DFT results

PET-MAD-S 1.6 (machine-learned potential) predicts that a neutral antimony vacancy (site 3 of 5) in orthorhombic InGa3AlSb5 in Imm2, orthorhombic (30-atom cell, from the pure elements) has a defect formation energy of 3.3 eV.
MACE-MPA-0+D3(BJ) (machine-learned potential) gives a neutral P vacancy in InAlPSb in R3m (28-atom cell, from the pure elements) a defect formation energy of 2.0 eV.
PBEsol predicts that a neutral sodium vacancy (site 2 of 2) in monoclinic Na2PS3 in C2/m, monoclinic (36-atom cell, from the pure elements) has a defect formation energy of 3.1 eV.
r2SCAN predicts that a neutral Si vacancy (next to 1 Mo, 3 Nb, 9 Si and 1 Ti) in TiNb2MoSi8 in C222 (24-atom cell, from the pure elements) has a defect formation energy of 1.7 eV.
PBEsol predicts that a neutral N vacancy (next to 3 In and 3 Sc) in YSc2In2N5 in R3m (30-atom cell, from the pure elements) (remark: doubtful: it includes the strain energy of another functional's geometry) has a defect formation energy of 2.0 eV.
r2SCAN+D3(BJ) gives a neutral sulfur-on-tellurium antisite defect (site 1 of 2) in trigonal InGa3Te2S2 in P3m1, trigonal (32-atom cell, from the pure elements) a defect formation energy of -0.8 eV.
MACE-MPA-0 (machine-learned potential) gives a neutral selenium vacancy in trigonal ordered HgS0.5Se0.5 in P3m1, trigonal (under -3% of biaxial strain in the (0001) plane, 36-atom cell, from the pure elements) a defect formation energy of 0.8 eV.
PBE gives neutral interstitial phosphorus in rhombohedral Ga2NP in R3m, rhombohedral (28-atom cell, from the pure elements) a defect formation energy of 1.7 eV.
PBEsol gives a neutral Si-on-Ge antisite (site 4 of 4) in Ge4Si in Imma (30-atom cell, Si-rich) a defect formation energy of 0.0 eV.
LDA predicts that neutral interstitial magnesium in cubic Mg3Cu3As4 in P-43m, cubic (40-atom cell, from the pure elements) (remark: doubtful: it includes the strain energy of another functional's geometry) has a defect formation energy of -2.2 eV.
r2SCAN gives a neutral oxygen vacancy in 2H-GaCuO2 (32-atom cell, from the pure elements) a defect formation energy of 5.1 eV.
r2SCAN+SOC predicts that a neutral antimony vacancy in tetragonal ThSbSe in P4/nmm, tetragonal (24-atom cell, from the pure elements) (remark: doubtful: it includes the strain energy of another functional's geometry) has a defect formation energy of 0.9 eV.
PBEsol gives a neutral tungsten vacancy in tetragonal WMoCuAl5 in P4/mmm, tetragonal (32-atom cell, from the pure elements) a defect formation energy of 1.3 eV.
rev-vdW-DF2 predicts that a neutral nitrogen vacancy in rock-salt ZrN in Fm-3m, cubic (32-atom cell, Zr-rich) (remark: doubtful: it includes the strain energy of another functional's geometry) has a defect formation energy of -0.3 eV.
PBEsol gives a neutral indium vacancy in orthorhombic Cu2InGaO4 in Pmma, orthorhombic (32-atom cell, from the pure elements) a defect formation energy of 5.6 eV.
PBE+D3(BJ) gives a neutral selenium-on-tin antisite defect in monoclinic HfSnS2Se2 in Pm, monoclinic (24-atom cell, from the pure elements) a defect formation energy of 1.3 eV.
PBEsol predicts that a neutral aluminum vacancy in NaCl-type AlAs (54-atom cell, Al-rich) (remark: doubtful) has a defect formation energy of 1.6 eV.
PBEsol gives a neutral oxygen vacancy (site 2 of 8) in monoclinic HfZrTi2O8 in Cm, monoclinic (36-atom cell, from the pure elements) a defect formation energy of 5.7 eV.
LDA gives neutral interstitial aluminum in cubic MoAl12 in Im-3, cubic (26-atom cell, Mo-rich) (remark: doubtful: it includes the strain energy of another functional's geometry) a defect formation energy of 1.5 eV.
PBEsol gives a neutral Ga-on-In antisite (next to 3 As and 1 P) in In3GaPAs3 in Pmm2 (32-atom cell, from the pure elements) a defect formation energy of -0.2 eV.
PET-OMat-S (machine-learned potential) predicts that a neutral tin vacancy in tetragonal Ba2ZrSnO6 in P4/mmm, tetragonal (40-atom cell, from the pure elements) has a defect formation energy of 10.7 eV.
PET-OMat-S+D3(BJ) (machine-learned potential) gives a neutral aluminum vacancy (site 2 of 2) in triclinic InGaAlAs3 in P1, triclinic (24-atom cell, from the pure elements) a defect formation energy of 3.2 eV.
r2SCAN predicts that a neutral Sn-on-Se antisite (next to 3 Pt) in SnPtSe4 in P-3m1 (24-atom cell, from the pure elements) (remark: doubtful: it includes the strain energy of another functional's geometry) has a defect formation energy of 0.8 eV.
PBE predicts that a neutral phosphorus vacancy in GaP (32-atom cell, Ga-rich) (remark: doubtful: it includes the strain energy of another functional's geometry) has a defect formation energy of 2.4 eV.
LDA predicts that a neutral oxygen vacancy in cubic CsAlO2 in Fd-3m, cubic (32-atom cell, from the pure elements) (remark: doubtful: it includes the strain energy of another functional's geometry) has a defect formation energy of 6.8 eV.
MACE-MPA-0 (machine-learned potential) predicts that neutral interstitial germanium in cubic ordered Si0.375Ge0.625 in P-43m, cubic (32-atom cell, Si-rich) has a defect formation energy of 2.8 eV.
r2SCAN predicts that a neutral sodium vacancy in cubic Na3AgIn2 in Fd-3m, cubic (24-atom cell, from the pure elements) has a defect formation energy of 0.7 eV.
PBEsol predicts that a neutral molybdenum vacancy in monoclinic ordered W0.75Mo0.25 in P2/m, monoclinic (32-atom cell, Mo-rich) has a defect formation energy of 3.3 eV.
r2SCAN predicts that a neutral O vacancy (site 4 of 4) in ScInSi2O7 in C2 (33-atom cell, from the pure elements) has a defect formation energy of 5.8 eV.
PBEsol gives a neutral P interstitial in marcasite-type RuP2 in Pnnm (24-atom cell, Ru-rich) (remark: doubtful: it includes the strain energy of another functional's geometry) a defect formation energy of 5.4 eV.
PBE+D3(BJ) gives a neutral Al vacancy (next to 4 P) in Al2PAs in R3m (32-atom cell, from the pure elements) (remark: doubtful: it includes the strain energy of another functional's geometry) a defect formation energy of 4.3 eV.
optB88-vdW gives a neutral germanium-on-silicon antisite defect in monoclinic Ge5Si in P21, monoclinic (24-atom cell, Ge-rich) (remark: doubtful: it includes the strain energy of another functional's geometry) a defect formation energy of 0.2 eV.